Computed values

transition-state theory on HSE06-D3(BJ)//r2SCAN+rVV10 predicts that the reaction O-[C3H9Si]* + Y(MeCp)3 → O-Y(MeCp)2* + [C3H9Si]MeCp (Y(MeCp)3 = tris(methylcyclopentadienyl)yttrium) at a full inhibitor layer of (dimethylamino)trimethylsilane (bound by SiMe3(NMe2) + H* → SiC3H9* + C2H7N; 2.5 per nm²), less one molecule per cell, on amorphous HfO₂ with 6.7×10¹⁴ OH/cm² (1.19 nm² supercell, gas pressure 10 Pa) (remark: not checked against measurements; a higher saddle may lie on the way; a spectator ligand has slipped on or left its metal; one patch of a glass that a learned potential made; with estimated vibrations) has a base-10 logarithm of the unimolecular rate constant from the adsorbed state in s⁻¹ at 250 °C of -24.4. transition-state theory on rev-vdW-DF2//r2SCAN+rVV10 gives the reaction MoCl5 → MoCl4* + Cl* at a full inhibitor layer of (3-aminopropyl)triethoxysilane (bound by APTES → SiC7H18NO2* + C2H5O*; 1.3 per nm²), less one molecule per cell, on bare W(110) (1.48 nm² cell, gas at 10 Pa) (remark: not checked against measurements; its electronic state is in doubt; with estimated vibrations) a base-10 logarithm of the unimolecular rate constant from the adsorbed state in s⁻¹ at 400 °C of 12.1. transition-state theory on ωB97M-V//r2SCAN+rVV10 predicts that the reaction Mo(MeCp)(CO)2(NO) → Mo(MeCp)(CO)(NO)* + CO (Mo(MeCp)(CO)2(NO) = dicarbonyl(methylcyclopentadienyl)(nitrosyl)molybdenum) at a full inhibitor layer of acetic acid (bound by AcOH + OH* → C2H3O2* + H2O; 3.4 per nm²) on amorphous SiO₂ with 4.1×10¹⁴ OH/cm² (1.45 nm² supercell, gas pressure 10 Pa) (remark: not checked against measurements; an unconfirmed saddle; one patch of a glass that a learned potential made; the slab has a lower form; with estimated vibrations) has a base-10 logarithm of the unimolecular rate constant from the adsorbed state in s⁻¹ at 250 °C of -4.2.